Relaxed structures from a DFT study of randomly placed I atoms on Al sites in Al (Fm-3m); 5.8 per 100 lattice sites

They can include metastable forms, forms that only their symmetry keeps from distorting, and reference structures, such as a clean host or a free molecule. Many lattices were held, and may come from another functional. Learned potentials proposed many of the starting structures, and made any amorphous part.

A periodic cell (196 Al and 12 I atoms), relaxed in PBEsol with the lattice free:
208
Lattice="3.8467 -9.6385 10.7102 3.6265 -8.6303 -13.6883 13.9391 6.4232 0.4564" pbc="T T T"
Al 5.213 -8.573 -11.836
Al 7.12 -6.524 -11.826
Al 11.318 -6.523 -11.824
Al 13.291 -4.425 -11.816
Al 15.175 -2.382 -11.723
Al 17.276 -4.22 -11.492
Al 4.88 -6.452 -9.984
Al 11.218 -4.43 -10.011
Al 13.073 -2.337 -9.887
Al 5.154 -10.473 -9.72
Al 9.074 -6.355 -9.706
Al 13.267 -6.359 -9.715
Al 11.216 -8.363 -9.613
Al 7.094 -8.34 -9.636
Al 15.167 -4.261 -9.568
Al 9.198 -10.277 -9.516
Al 17.027 -2.151 -9.49
Al 17.258 -6.1 -9.365
I 9.904 -2.279 -8.647
Al 2.701 -6.352 -8.107
Al 4.47 -4.229 -8.135
Al 6.545 -6.194 -7.853
Al 11.103 -6.198 -7.902
Al 4.867 -8.372 -7.758
Al 12.965 -4.158 -7.82
Al 7.078 -10.385 -7.702
Al 14.781 -2.103 -7.688
Al 5.113 -12.384 -7.582
Al 13.071 -8.328 -7.527
Al 14.977 -6.186 -7.498
Al 8.735 -4.667 -7.393
Al 9.082 -12.353 -7.348
Al 17.184 -8.026 -7.272
Al 16.955 -4.037 -7.267
Al 10.691 -9.809 -7.176
I 8.867 -7.547 -6.385
Al 2.318 -4.289 -6.219
Al 6.359 -3.991 -6.075
Al 12.427 -1.992 -5.977
Al 4.491 -6.16 -5.948
Al 10.928 -4.232 -5.906
Al 8.139 -1.867 -5.948
Al 14.419 0.092 -5.811
Al 12.656 -6.308 -5.7
Al 14.635 -4.05 -5.628
Al 16.517 -1.744 -5.587
Al 7.004 -12.513 -5.533
Al 8.714 -10.439 -5.369
Al 14.89 -8.215 -5.388
Al 16.782 -6.082 -5.277
Al 9.027 -14.362 -5.212
Al 17.062 -10.074 -5.171
Al 10.907 -12.213 -5.096
Al 12.548 -9.955 -5.132
Al 18.952 -8.079 -5.098
I 5.865 -9.505 -4.999
Al 8.651 -4.13 -4.493
Al 4.172 -4.039 -4.161
Al 5.899 -1.855 -4.231
Al 6.695 -5.929 -4.12
Al 10.284 -1.967 -4.073
Al 8.005 0.126 -4.053
Al 12.111 0.137 -3.992
Al 14.109 2.153 -3.901
Al 14.136 -1.732 -3.828
Al 10.441 -6.004 -3.741
Al 14.432 -6.024 -3.706
Al 12.555 -3.964 -3.687
Al 4.569 -7.438 -3.608
Al 8.313 -8.094 -3.527
Al 12.334 -7.895 -3.504
Al 6.818 -14.352 -3.409
Al 18.784 -5.877 -3.354
Al 14.855 -10.046 -3.282
Al 10.356 -9.923 -3.34
Al 9.048 -16.325 -3.242
Al 15.179 -14.177 -3.198
Al 8.787 -12.229 -3.236
Al 12.976 -12.215 -3.222
Al 17.103 -12.097 -3.205
Al 19.134 -10.165 -3.205
Al 10.951 -14.171 -3.072
I 16.621 -3.211 -3.107
Al 1.918 -3.956 -2.231
I 7.524 -2.642 -2.124
Al 3.985 -2.12 -2.068
Al 5.815 0.101 -2.093
Al 5.559 -4.784 -1.954
Al 9.911 0.07 -2.015
Al 11.846 2.194 -2.005
Al 10.316 -3.928 -1.884
Al 13.9 0.308 -1.857
Al 13.806 4.266 -1.934
Al 8.261 -5.881 -1.772
Al 12.06 -1.801 -1.829
Al 6.456 -12.238 -1.606
Al 4.628 -10.173 -1.595
Al 6.292 -7.974 -1.594
I 2.759 -6.608 -1.589
Al 12.307 -5.872 -1.581
Al 8.22 -10.058 -1.538
Al 10.243 -7.841 -1.509
I 16.125 -6.177 -1.498
Al 6.902 -16.331 -1.396
Al 13.968 -8.173 -1.409
Al 14.114 -3.694 -1.438
Al 8.727 -14.198 -1.338
Al 15.081 -12.099 -1.329
I 17.415 -9.072 -1.305
Al 13.123 -14.189 -1.226
I 12.14 -10.642 -1.059
Al 1.844 -2.075 -0.159
Al 3.678 0.033 -0.066
Al 7.812 0.103 -0.056
Al 5.669 2.025 -0.076
Al 9.794 2.16 -0.085
Al 11.762 4.228 -0.019
Al 9.945 -1.814 0.115
Al 11.919 0.27 0.11
Al 4.016 -3.917 0.172
Al 5.753 -1.804 0.168
Al 13.862 2.307 0.178
Al 15.141 -9.843 0.325
Al 4.254 -8.092 0.349
Al 10.13 -5.746 0.346
Al 14.042 -1.639 0.344
Al 6.515 -14.121 0.413
Al 6.051 -5.942 0.382
Al 8.012 -3.949 0.426
Al 12.032 -3.717 0.357
Al 6.308 -9.957 0.519
Al 8.125 -7.765 0.471
I 10.951 -13.403 0.566
Al 8.262 -11.894 0.555
Al 10.021 -9.73 0.621
Al 12.131 -7.736 0.594
Al 14.067 -5.687 0.61
Al 16.182 -3.591 0.56
Al 18.347 -5.679 0.807
Al 18.78 -9.901 0.971
Al 1.815 -3.975 1.91
Al 9.806 0.295 1.997
Al 3.879 -5.896 2.145
Al 3.664 -1.837 2.087
Al 7.813 -1.751 2.12
Al 5.61 0.202 2.06
Al 11.765 2.336 2.066
Al 11.944 -1.624 2.187
Al 13.904 0.42 2.236
Al 4.098 -10.018 2.315
Al 5.887 -3.758 2.325
Al 10.003 -3.708 2.295
Al 14.268 -7.884 2.386
Al 6.18 -11.973 2.457
Al 6.003 -7.843 2.463
Al 9.997 -7.649 2.514
Al 7.937 -5.724 2.512
Al 12.047 -5.686 2.462
Al 16.12 -5.702 2.479
Al 13.988 -3.613 2.468
Al 15.943 -1.533 2.462
Al 8.016 -9.716 2.597
Al 12.017 -9.622 2.611
Al 10.072 -11.594 2.708
Al 16.438 -9.77 2.72
Al 18.232 -7.684 2.705
Al 9.931 -1.478 4.046
Al 3.683 -3.811 4.118
Al 11.812 0.512 4.107
Al 3.819 -7.856 4.225
Al 5.734 -5.745 4.35
Al 5.909 -9.798 4.436
Al 10.034 -5.688 4.414
Al 14.044 -5.684 4.417
Al 11.906 -3.583 4.354
Al 13.873 -1.517 4.353
Al 7.935 -11.712 4.517
Al 12.059 -7.68 4.492
Al 15.885 -3.56 4.54
Al 15.692 0.582 4.524
Al 14.133 -9.683 4.575
Al 9.916 -9.504 4.606
Al 7.858 -7.603 4.559
Al 16.091 -7.629 4.596
Al 17.972 -5.554 4.741
I 8.326 -3.402 5.239
Al 11.745 -1.364 6.108
Al 3.559 -5.84 6.22
Al 5.886 -11.776 6.427
Al 5.655 -7.774 6.409
Al 11.968 -5.657 6.359
Al 13.812 -3.538 6.432
Al 7.766 -9.616 6.537
Al 13.918 -7.63 6.557
Al 9.773 -7.472 6.561
Al 15.84 -5.557 6.606
Al 15.62 -1.459 6.57
Al 7.496 -5.758 6.66
Al 17.72 -3.437 6.707
I 10.838 -3.407 7.781
Al 3.605 -7.842 8.235
Al 5.699 -9.81 8.443
Al 7.521 -7.725 8.612
Al 11.679 -7.514 8.563
Al 13.668 -5.476 8.558
Al 15.613 -3.486 8.56
Al 9.368 -5.725 8.666
Al 17.558 -3.382 10.782

A periodic cell (196 Al and 12 I atoms), relaxed in PBEsol with the lattice free:
208
Lattice="3.9189 -7.9212 -11.973 -14.2801 4.5054 -9.1733 8.3513 11.7453 -3.7311" pbc="T T T"
Al -3.237 4.757 -22.295
Al -1.152 6.501 -22.295
Al -3.139 8.464 -21.848
Al -7.214 -1.488 -20.548
Al -5.195 0.582 -20.456
Al -3.198 2.495 -20.399
Al -1.206 4.4 -20.369
Al -9.502 -3.084 -20.319
Al 4.924 6.165 -20.258
Al 0.905 6.298 -20.314
Al -1.011 8.341 -20.136
Al -3.141 6.43 -19.939
Al -5.139 8.394 -19.48
Al -9.184 2.285 -18.565
Al -7.409 -3.387 -18.508
Al -7.209 0.503 -18.55
I -4.708 4.225 -18.475
Al -5.315 -1.527 -18.445
Al 0.76 0.353 -18.371
Al -3.278 0.464 -18.429
Al -1.233 2.388 -18.41
Al -7.586 4.435 -18.388
Al 2.892 2.226 -18.309
Al 4.964 4.137 -18.271
Al 0.875 4.271 -18.347
Al 2.946 6.208 -18.284
Al -1.045 6.278 -18.274
Al -9.488 -1.282 -18.164
Al 0.993 8.25 -18.23
I -2.368 10.015 -18.221
Al -5.709 10.514 -17.302
Al -3.675 12.351 -16.96
Al -4.906 8.017 -16.661
Al -5.386 -3.515 -16.502
Al -3.262 -1.62 -16.454
Al -5.297 0.525 -16.523
Al -3.253 2.42 -16.465
Al -7.273 2.535 -16.483
Al -3.02 6.218 -16.451
Al 0.731 -1.643 -16.41
Al -7.369 -1.438 -16.426
Al -1.254 0.354 -16.404
Al 0.808 2.275 -16.381
Al -1.146 4.245 -16.394
Al -7.213 6.212 -16.368
Al 2.861 0.301 -16.327
Al -9.323 0.686 -16.304
Al 2.919 4.139 -16.343
Al 5.079 6.051 -16.339
Al 0.966 6.197 -16.298
Al 3.046 8.141 -16.289
Al -1.023 8.264 -16.323
Al 0.967 10.213 -16.282
I 6.355 2.092 -16.146
Al -5.918 12.519 -15.077
Al -4.697 10.135 -14.789
Al -6.9 8.354 -14.596
Al -3.269 -3.664 -14.549
Al -1.303 -1.672 -14.469
Al -5.296 -1.558 -14.501
Al -3.287 0.383 -14.459
Al -5.254 2.429 -14.494
Al -3.174 4.309 -14.451
Al -5.105 6.235 -14.491
Al 0.761 0.309 -14.372
Al -7.302 0.446 -14.441
Al -1.222 2.289 -14.383
Al -9.217 2.535 -14.362
Al 4.889 4.035 -14.39
Al 9.012 3.996 -14.441
Al 0.882 4.196 -14.371
Al -7.195 4.368 -14.381
Al -2.976 8.183 -14.42
Al -1.096 10.239 -14.352
Al 0.768 -3.422 -14.289
Al 2.826 -1.545 -14.312
Al 2.868 2.149 -14.304
Al 6.978 5.988 -14.298
Al 2.96 6.145 -14.329
Al -1.058 6.21 -14.335
Al -9.082 6.311 -14.261
Al 5.016 8.067 -14.268
Al 0.977 8.185 -14.312
Al 2.986 10.139 -14.28
Al -3.061 12.405 -14.299
Al -5.174 14.968 -14.24
Al 5.111 -2.782 -13.62
I 7.208 -1.071 -12.859
Al -6.825 10.602 -12.885
Al -8.879 8.67 -12.723
Al 0.527 -5.742 -12.606
Al -1.332 -3.675 -12.508
Al 2.668 -3.649 -12.479
Al -3.309 -1.623 -12.478
Al -5.309 0.424 -12.481
Al -9.32 0.54 -12.467
Al 9.005 2.042 -12.522
Al 6.914 3.98 -12.5
Al -5.123 8.341 -12.51
Al -1.264 0.298 -12.395
Al 0.799 2.211 -12.356
Al -3.246 2.324 -12.415
Al -7.302 2.462 -12.367
Al -1.18 4.245 -12.383
Al 2.852 4.15 -12.365
Al -5.188 4.344 -12.426
Al 0.897 6.185 -12.354
Al -3.148 6.29 -12.389
Al -7.182 6.393 -12.4
Al -3.131 10.332 -12.444
Al -1.064 12.297 -12.385
Al 0.757 -1.576 -12.335
Al 4.914 6.055 -12.311
Al 2.957 8.122 -12.308
Al -1.102 8.25 -12.349
Al 0.938 10.152 -12.313
Al -5.115 12.572 -12.35
Al -3.017 14.378 -12.305
I 4.179 0.479 -12.249
Al 9.073 5.891 -12.224
Al 7.034 8 -12.243
I -10.847 4.05 -11.566
Al 5.004 -4.272 -11.294
Al 2.64 -5.74 -10.738
Al -8.579 10.483 -10.713
Al 6.953 2.09 -10.646
Al 0.632 -3.777 -10.46
Al -7.351 0.452 -10.51
Al 4.842 3.926 -10.46
Al -7.255 4.43 -10.45
Al -7.047 8.319 -10.451
Al -5.167 10.37 -10.508
Al 2.665 -1.797 -10.39
Al -1.307 -1.714 -10.435
Al -3.288 0.326 -10.429
Al -1.231 2.255 -10.355
Al -5.238 2.359 -10.424
Al 0.778 4.23 -10.353
Al -3.175 4.277 -10.377
Al 6.914 5.957 -10.403
Al -1.146 6.244 -10.355
Al -5.137 6.316 -10.438
Al -9.145 6.499 -10.425
Al -3.16 8.326 -10.433
Al -1.104 10.235 -10.388
Al -3.082 12.283 -10.367
Al 0.793 0.252 -10.301
Al 2.746 2.18 -10.343
Al 2.861 6.132 -10.327
Al 0.925 8.144 -10.321
Al 4.95 8.055 -10.294
Al 0.951 12.097 -10.324
Al -0.987 14.186 -10.289
Al 8.945 7.768 -10.161
Al 2.98 10.021 -10.237
Al 6.917 3.922 -8.655
Al -7.351 2.398 -8.575
Al 2.665 -3.917 -8.506
Al -3.344 -1.7 -8.502
Al -5.329 0.314 -8.5
Al -9.22 4.424 -8.493
Al 4.855 5.967 -8.474
Al 0.756 -1.79 -8.357
Al -1.267 0.226 -8.376
Al -5.228 4.326 -8.445
Al -3.176 6.268 -8.396
Al -7.16 6.399 -8.413
Al -1.145 8.21 -8.387
Al -5.12 8.316 -8.418
Al -3.115 10.276 -8.401
Al 0.742 2.19 -8.281
Al -3.228 2.273 -8.323
Al -1.18 4.243 -8.337
Al 2.75 4.156 -8.341
Al 0.912 6.2 -8.291
Al 0.889 10.066 -8.325
Al 2.847 11.903 -8.265
Al -1.048 12.173 -8.333
I 3.98 0.517 -8.193
Al 2.98 8.112 -8.165
Al 6.698 8.065 -8.146
Al 4.941 10.151 -7.992
Al 4.962 3.784 -6.803
Al -5.383 2.274 -6.553
Al -1.311 -1.846 -6.471
Al -3.338 0.232 -6.42
Al -7.226 4.344 -6.45
Al -3.223 4.286 -6.392
Al -5.198 6.271 -6.399
Al -1.165 6.26 -6.409
Al 2.608 -2.253 -6.273
Al 0.794 0.146 -6.324
Al -1.204 2.255 -6.281
Al 0.803 4.285 -6.296
Al 0.946 8.166 -6.277
Al 2.656 2.365 -6.177
Al 6.315 6.189 -6.21
Al 4.072 11.714 -5.739
Al 3.187 0.002 -5.032
I 3.813 6.458 -4.826
Al -1.298 0.181 -4.511
Al -1.18 4.273 -4.368
Al 0.849 6.204 -4.294
I 6.197 10.012 -4.328
Al 0.472 -1.84 -4.192
I -3.987 2.517 -3.905
I 2.761 3.272 -2.952
I -0.5 1.503 -2.267

A periodic cell (196 Al and 12 I atoms), relaxed in PBEsol with the lattice free:
208
Lattice="-0.4071 8.6728 12.8626 -0.2632 -12.1711 8.0455 16.4173 -0.0009 -0.5006" pbc="T T T"
Al 0.366 -0.013 0.02
Al 14.736 -0.221 1.281
Al 0.17 -2.279 1.749
I 11.799 -1.585 1.693
Al 4.296 -2.237 1.855
Al 8.275 -1.939 1.872
Al 2.419 -0.212 1.901
Al 9.731 0.619 2.002
Al 5.538 0.201 2.344
Al 14.418 -2.408 3.128
Al 15.552 1.4 3.341
Al 12.36 -4.27 3.489
Al 2.205 -2.317 3.735
Al 0.032 -4.268 3.809
Al 8.35 -3.995 3.77
Al 13.467 2.8 3.847
Al 4.16 -4.26 3.884
Al 6.208 -2.155 3.853
Al 7.874 0.099 3.971
Al 11.668 0.642 4.036
Al 10.045 -1.685 4.201
Al 9.494 2.409 4.335
Al 5.542 2.227 4.45
Al 3.415 0.09 4.542
Al 1.62 2.249 4.866
I 0.005 -0.928 5.097
Al 12.688 -1.892 5.18
Al 14.282 -8.362 5.387
Al 12.396 -6.224 5.434
Al 8.403 -6.155 5.537
Al 14.555 -4.137 5.515
Al 10.476 -4.099 5.6
Al 2.021 -8.359 5.72
Al 6.109 -8.399 5.734
Al 10.216 -8.294 5.687
Al 4.035 -6.33 5.709
Al 5.808 -0.154 5.7
Al -0.111 -6.323 5.76
Al 6.304 -4.173 5.798
Al 13.809 0.623 5.825
Al 1.855 -4.13 5.88
Al 4.112 -2.316 5.884
Al 11.829 2.675 5.945
Al 15.832 2.656 5.878
Al 8.174 -2.006 6.206
Al 9.678 0.412 6.189
Al 7.546 2.208 6.405
Al 5.737 4.358 6.474
Al 3.799 2.254 6.711
Al 1.898 0.296 6.966
Al 16.159 -2.401 7.192
Al 10.866 -1.841 7.181
Al 14.412 -10.417 7.339
Al 14.346 -6.424 7.359
Al 12.305 -8.408 7.484
Al 10.62 -6.199 7.514
Al 10.318 -10.481 7.579
Al 1.873 -6.379 7.551
Al 12.564 -4.136 7.587
Al 2.053 -10.354 7.695
Al 8.36 -4.553 7.68
Al -0.018 -8.385 7.821
Al 15.878 0.552 7.767
Al 6.299 -10.58 7.885
Al 13.689 -1.513 7.941
Al 11.943 0.64 7.877
Al 13.955 2.618 7.923
Al 9.968 2.703 7.934
Al 4.381 -0.262 8.042
Al 7.109 -0.044 7.995
Al 16.012 4.52 8.025
Al 2.415 -2.26 8.058
Al 12.004 4.623 8.062
I 7.212 -7.153 8.155
Al 6.221 -2.599 8.214
I 4.195 -4.957 8.431
Al 7.794 4.336 8.415
Al 1.574 2.571 8.483
I 4.152 -8.567 8.558
Al 5.736 2.388 8.619
Al 3.752 4.432 8.572
Al 9.007 -2.46 9.032
I -0.068 -4.865 9.182
Al 14.297 -8.568 9.347
Al 12.304 -10.541 9.505
Al 12.678 -6.186 9.588
I 9.192 0.579 9.58
Al 10.264 -4.795 9.846
Al 11.547 -2.29 9.774
Al 14.108 0.572 9.841
Al 0.438 -10.171 9.896
Al 11.983 2.558 9.927
I 9.99 -8.316 9.965
Al 1.75 -7.71 10.005
Al 15.735 -1.636 10.042
Al 13.827 -3.641 10.13
Al 16.046 2.556 10.073
Al 13.939 4.397 10.137
Al 4.041 -1.774 10.321
I 1.856 0.13 10.277
Al 9.821 4.278 10.291
Al 12.023 6.412 10.286
Al 7.139 -9.873 10.409
I 15.952 6.585 10.437
Al 7.871 6.379 10.46
Al 7.607 -5.591 10.617
Al 5.589 0.495 10.589
Al 1.755 4.399 10.634
Al 5.707 4.571 10.648
Al 5.681 -3.797 10.726
Al 1.706 -3.305 10.71
Al 3.743 2.54 10.672
Al 7.568 2.594 10.709
Al 3.769 6.517 10.672
Al 3.093 -10.001 10.825
Al 7.307 -1.608 10.767
Al 5.466 -7.659 10.919
Al 3.387 -5.727 10.996
I 15.959 -7.288 11.222
I 11.707 0.138 11.618
Al 11.68 -7.161 12.051
Al 15.856 0.397 12.102
Al 13.917 2.351 12.145
Al 13.771 -5.413 12.217
Al 11.665 -3.571 12.205
Al 15.926 -3.584 12.164
Al 13.879 -1.703 12.226
Al 11.817 4.2 12.254
Al 15.956 4.29 12.323
Al 9.924 6.235 12.252
Al 9.54 -5.427 12.417
Al 9.535 -1.761 12.429
Al 13.758 6.199 12.494
Al 8.14 8.363 12.509
Al 7.532 -7.66 12.58
Al 7.647 0.434 12.642
Al 9.608 2.46 12.586
Al 3.292 -7.896 12.696
Al 7.502 -3.622 12.726
Al 3.617 -3.541 12.675
Al 5.512 -1.565 12.744
Al 3.685 0.495 12.745
Al 1.612 2.436 12.659
Al 5.711 2.501 12.747
Al 3.777 4.484 12.709
Al 7.734 4.565 12.656
Al 5.874 6.591 12.723
Al 3.931 8.556 12.687
Al 5.522 -5.648 12.753
Al 1.477 -5.467 12.832
Al 1.55 -1.581 12.779
Al 1.922 6.526 12.756
Al 13.695 -7.513 14.031
Al 9.712 -7.478 14.156
Al 15.918 -1.624 14.168
Al 13.893 0.378 14.215
Al 15.816 -5.578 14.257
Al 11.693 -5.459 14.26
Al 13.771 -3.549 14.262
Al 11.692 -1.638 14.314
Al 11.795 2.294 14.301
Al 13.825 4.196 14.269
Al 9.607 -3.637 14.518
Al 9.7 0.34 14.49
Al 9.779 4.465 14.506
Al 1.382 -7.63 14.643
Al 7.578 -5.709 14.631
Al 7.623 -1.616 14.641
Al 1.567 0.438 14.64
Al 1.718 4.383 14.636
Al 3.539 -5.691 14.664
Al 5.581 -3.66 14.702
Al 1.6 -3.575 14.743
Al 3.618 -1.602 14.714
Al 5.703 0.44 14.7
Al -0.463 2.358 14.741
Al 3.721 2.46 14.733
Al 7.733 2.48 14.71
Al 5.826 4.499 14.735
Al 13.698 -5.605 16.155
Al 13.819 -1.577 16.192
Al 11.689 -3.612 16.325
Al 11.782 0.379 16.348
Al 13.901 2.337 16.268
Al 9.896 2.439 16.446
Al 9.663 -5.721 16.469
Al 9.702 -1.634 16.513
Al 5.566 -5.753 16.604
Al 7.679 -3.672 16.62
Al -0.49 -3.559 16.623
Al 5.686 -1.672 16.633
Al 1.577 -1.607 16.644
Al 3.646 0.368 16.626
Al 7.75 0.386 16.633
Al 1.542 -5.674 16.676
Al 3.631 -3.666 16.689
Al -0.485 0.332 16.687
Al 1.609 2.413 16.655
Al 5.759 2.423 16.732
Al 13.763 -3.526 18.074
Al 11.814 -1.613 18.291
Al 9.776 -3.752 18.473
Al 5.69 -3.746 18.64
Al 1.624 -3.612 18.639
Al 3.692 -1.678 18.633
Al -0.493 -1.691 18.67
Al 7.772 -1.655 18.664
Al 12.008 -3.674 20.17
